| Compound | Space group | Case | Functional | Remark | Ionization energy [eV] |
|---|---|---|---|---|---|
| (10-11) hexagonal lanthanum oxide surface | P-3m1 | 5.9-Å-thick slab | PBEsol | - | 3.1 |
| (110) HfNH surface | F-43m | 7.0-Å-thick slab | TASK | - | 4.3 |
| titanium disulfide | - | 2D sheet | PBEsol | - | 5.8 |
| (110) cubic boron arsenide surface | - | 6.8-Å-thick slab | PBEsol | - | 5.3 |
| Ga3NP2 | Imm2 | (010) surface, 16.4 Å film | r2SCAN | - | 5.5 |
| (110) SrPtO3 surface | Cmcm | 12.2-Å-thick slab | HISS+SOC | - | 6.2 |
| Sn3ZnO4 | Amm2 | sheet, 1 layer | HISS | doubtful | 5.7 |
| TaMo3ReS10 | - | 2D sheet | HISS | - | 5.9 |
| (001) aluminum phosphide surface | P4_2/mnm | 3.9-Å-thick slab | rSCAN | - | 6.2 |
| (100) HfWO4 surface | P4/nmm | 3.5-Å-thick slab | PBEsol | doubtful: the cells may differ in a second way, such as a distortion that only some of them made, so their differences needn't come from the stated change | 3.8 |
| Al2O3 | C2/c | (010) surface, 11.5 Å film | optB86b-vdW | - | 7.2 |
| (11-20) LiRaFeF6 surface | P312 | 8.0-Å-thick slab | PBEsol | - | 6.4 |
| MgCdSSe | Pmc21 | (010) surface, 14.4 Å film | PBEsol+D3 | - | 6.0 |
| (11-20) HgZn2S3 surface | R3m | 5.8-Å-thick slab | WC | - | 6.1 |
| (010) Cd2SeTe surface | Cm | 11.1-Å-thick slab | r2SCAN | - | 5.7 |
| YTiF6 | Fm-3m | (001) surface, 4.1 Å film | HSE06 | - | 5.3 |
| (100) HgZn2S2Te surface | Imm2 | 6.0-Å-thick slab | HSE06 | - | 6.1 |
| (10-11) SrMn2F6 surface | P-31m | 3.5-Å-thick slab | optB88-vdW | - | 4.5 |
| WMoS2Te2 | Pm | 2D sheet, N = 2 layers | LDA | doubtful | 6.0 |
| (11-20) CdHg3S2Te2 surface | R3m | 10.9-Å-thick slab | HISS | - | 6.0 |
| MgCd2Zn2S5 | Imm2 | (010) surface, 7.9 Å film | HSE06 | - | 6.7 |
| (100) In2AlPAs2 surface | I-4m2 | 8.3-Å-thick slab | LDA | - | 5.3 |
| AuCoF6 | - | 2D sheet | PBEsol | - | 7.9 |
| Ge5Si4C | R3m | (11-20) surface, 3.8 Å film | PBEsol | - | 4.7 |
| Ba2CaS3 | Immm | (001) surface, 13.0 Å film | LDA | - | 3.3 |
| (100) Tl2HSBr surface | P2_1/m | 6.0-Å-thick slab | r2SCAN+rVV10+SOC | - | 5.2 |
| (001) silver selenate surface | Fddd | 9.4-Å-thick slab | r2SCAN+D3(BJ) | - | 6.6 |
| (100) HgZn4S4Se surface | Imm2 | 3.9-Å-thick slab | HSE06 | - | 6.3 |
| (11-20) InSbSnS surface | R3m | 7.1-Å-thick slab | HSE06 | - | 4.9 |
| (100) Cs2OsCl5Br surface | I4mm | 10.9-Å-thick slab | HSE12s | - | 6.5 |
| KNaPH | P3m1 | (11-20) surface, 14.9 Å film | HSE06 | - | 3.2 |
| (100) H2MnOCl2 surface | Pnma | 4.4-Å-thick slab | HSE12 | - | 7.1 |